First-principles data

Q: What does r2SCAN+rVV10 give for a Cl atom (bonded to Ge of the surface) of the adsorbed product of the step AlCl3 → AlCl2* + Cl* on unpassivated germanium (100) in the p(2×2) tilted-dimer structure (surface concentration Γ = 0.78 nm⁻²) (remark: the product may have lower forms)?
A: The Cl–Ge bond length to the surface is 2.19 Å and the height z (z = 0 at the top heavy atom of the adsorbate-free surface) is 1.5 Å.